ωB97M-V//r2SCAN+rVV10 predicts that the reaction O-H* + O-Si(nPr)Cl2* → (O)2Si(nPr)Cl* + HCl (later ligand exchange; following O-H* + Si(nPr)Cl3 → O-Si(nPr)Cl2* + HCl; the grafted Si is bonded to one O of the surface) on amorphous SiO₂ surface bearing 4.1 OH groups per nm² (1.45 nm² slab cell) (remark: r2SCAN+rVV10 missed its lab check on barriers; a higher saddle may lie on the way; one patch of a glass that a learned potential made) has an activation barrier of 1.48 eV and a reverse barrier (from the adsorbed products) of 1.20 eV.
ωB97M-V//r2SCAN+rVV10 gives the reaction C4H11Si* + H* → C4H10 + H2Si* at a full inhibitor layer of butylsilane (bound by SiH3(nBu) + H* → SiC4H11* + H2; 2.7 per nm²) on a-Al₂O₃ with an OH site density of 7.2 sites/nm² (lateral cell area: 1.11 nm²) (remark: r2SCAN+rVV10 missed its lab check on layers' densities and losses; one patch of a glass that a learned potential made; the slab has a lower form) an activation barrier of 1.93 eV, a reaction energy (to the adsorbed products) of -0.52 eV, a reaction energy (to the separated products) of 0.19 eV and a desorption energy of the gaseous product of 0.71 eV.
RPBE//r2SCAN+rVV10 predicts that the etch step (*Si)GeCl3 + HCl(g) → *SiH + GeCl4(g) (HCl breaking the last Ge-Si back bond; once the site has reacted with 2 Cl2; Ge in place of the reacting Si atom) on Si(100)-(2×1), with one Cl on each dimer atom (1.18 nm² cell) (remark: r2SCAN+rVV10 missed its lab check on barriers; includes the strain of a crowded layer) has an activation barrier (from an intermediate) of 1.04 eV, a transition-state energy (relative to the separated reactants) of -0.57 eV and a reverse barrier (from the adsorbed products) of 2.96 eV.
HSE06-D3(BJ)//r2SCAN+rVV10 with a ωB97M-V cluster correction gives the etch step (*Ge)(*GeH)2GeH + HBr(g) → (*Ge)(*GeH)GeHBr + *GeH2 (HBr breaking the Ge-Ge chain bond) on hydrogen-terminated germanium (110) with one Ge-H bond per top-layer atom (periodic slab with a lateral area of 1.36 nm²) (remark: r2SCAN+rVV10 missed its lab check on barriers) an activation barrier (from the adsorbed state) of 1.91 eV, a transition-state energy (relative to the separated reactants) of 1.76 eV, a reverse barrier of 1.58 eV and an overall barrier (largest rise from any state to a later one) of 1.91 eV.